{"formula": "amorphous HfSiO4", "case": "C on Si's site, mean over sites", "xc": "DFT-HSE06", "remark": "this method failed its lab check; a learned potential made the glass; only 3 of 6 sites gave a value", "effective correlation energy U for charge state -1 [eV]": -1.23}